| Crystal | Symmetry | Method | Modulus of rigidity [GPa] | Young's modulus [GPa] | lab value |
|---|---|---|---|---|---|
| CoNiPt2 | P4/mmm | r2SCAN | 108 | 279 | - |
| CuNiO2 | I41/amd | r2SCAN | 75 | 199 | - |
| CsCuHfS3 | P2_1/m | r2SCAN | 24 | 60 | - |
| TiReSi4 | P4/mmm | r2SCAN | 159 | 376 | - |
| Ni7Pt4 | P-1 | r2SCAN | 87 | 231 | - |
| KGd(CO3)2 | C2/c | r2SCAN | 18 | 47 | - |
| ordered InAs0.75P0.25 | P-43m | r2SCAN+rVV10 | 30 | 77 | - |
| Rb2GeCl4 | P21212 | r2SCAN+rVV10 | 7 | 19 | - |
| LuTaOs2 | Fm-3m | r2SCAN+rVV10 | 120 | 308 | - |
| Fe3CoSi4 | R3 | r2SCAN | 123 | 312 | - |
| La3SnO | Pm-3m | r2SCAN+rVV10 | 39 | 100 | - |
| ordered Ba0.5Sr0.5Hf0.25Zr0.75O3 | P2_1/c | r2SCAN | 92 | 231 | - |
| BaNiO2 | Cmcm | r2SCAN+rVV10 | 35 | 93 | - |
| FeGa4 | Im-3m | r2SCAN | 56 | 139 | - |
| B5C6N5 | Cm | r2SCAN+rVV10 | 105 | 255 | - |
| Rb4Si5O12 | P-4 | r2SCAN+rVV10 | 18 | 35 | - |
| MgHg2CdS4 | I-42m | r2SCAN+rVV10 | 15 | 42 | - |
| anatase-type ZrO2 | I41/amd | PBEsol | 37 | 103 | ZrO2 (monoclinic, P21/c): shear modulus = 97 GPa (polycrystal, extrapolated to zero porosity); ZrO2 (phase not stated): Young's modulus = 210 GPa (ceramic, sintered) |
| rutile-type OsO2 | - | r2SCAN | 109 | 293 | - |
| Ba2YTcO6 | Fm-3m | r2SCAN | 70 | 183 | - |
| RbSr5Cr8P8 | Cm | r2SCAN+rVV10 | 20 | 49 | - |
| Sc4Zr2Ti3Al19 | Pmmm | r2SCAN | 80 | 190 | - |
| RbKCuP | Pbcm | r2SCAN+rVV10 | 11 | 29 | - |
| Ti11Pt3B12C4 | P-3m1 | r2SCAN | 174 | 422 | - |